{"compound": "orthorhombic Sc6Ti2O13(011) surface", "space_group": "Amm2", "method": "DFT-LDA", "surface energy per unit area [J m⁻²]": 1.0}
{"compound": "rhombohedral CdHfN2(10-14) surface", "space_group": "R-3m", "method": "DFT (r2SCAN)", "surface energy per unit area [J m⁻²]": 1.1}
{"compound": "Sc2WC2N", "space_group": "P63/mmc", "system": "(10-11) surface", "method": "DFT (r2SCAN)", "surface energy per unit area [J m⁻²]": 2.2}
{"compound": "trigonal Bi2PTe3I3(2-1-12) surface", "space_group": "P31m", "method": "r2SCAN+rVV10", "surface energy per unit area [J m⁻²]": 0.3}
{"compound": "Sc2GaGeO2", "space_group": "P-4m2", "system": "(001) surface", "method": "DFT (PBEsol)", "surface energy per unit area [J m⁻²]": 1.1}
{"compound": "cubic LuYPt6(110) surface", "space_group": "Fm-3m", "method": "DFT (r2SCAN)", "surface energy per unit area [J m⁻²]": 1.9}
{"compound": "monoclinic Mg3N2(100) surface", "space_group": "C2/m", "method": "DFT (r2SCAN)", "surface energy per unit area [J m⁻²]": 1.1}
{"compound": "Co3Ru", "space_group": "P-6m2", "system": "(0001) surface", "method": "DFT (r2SCAN)", "surface energy per unit area [J m⁻²]": 2.2}
{"compound": "tetragonal LiMnN2(100) surface", "space_group": "I-42d", "method": "DFT (r2SCAN)", "surface energy per unit area [J m⁻²]": 1.4}
{"compound": "cubic NF3(310) surface", "space_group": "P213", "method": "r2SCAN+rVV10", "surface energy per unit area [J m⁻²]": 0.1}
{"compound": "orthorhombic AgSi2As3(010) surface", "space_group": "Cmc21", "method": "DFT (r2SCAN)", "surface energy per unit area [J m⁻²]": 0.5}
{"compound": "defect chalcopyrite MnGa2S4(211) surface", "method": "DFT (r2SCAN)", "surface energy per unit area [J m⁻²]": 0.6}
{"compound": "cubic Mg3GaN(100) surface", "space_group": "Pm-3m", "method": "DFT (r2SCAN)", "surface energy per unit area [J m⁻²]": 0.9}
{"compound": "monoclinic SbClF6(13-1) surface", "space_group": "C2/m", "method": "r2SCAN+rVV10", "surface energy per unit area [J m⁻²]": 0.1}
{"compound": "orthorhombic Ag3TaS4(120) surface", "space_group": "Pmn21", "method": "r2SCAN+rVV10", "surface energy per unit area [J m⁻²]": 0.3}
{"compound": "monoclinic Cs3Bi2NbV2O12(010) surface", "space_group": "C2/c", "method": "DFT (r2SCAN)", "remark": "perhaps lowered by a distortion", "surface energy per unit area [J m⁻²]": 0.4}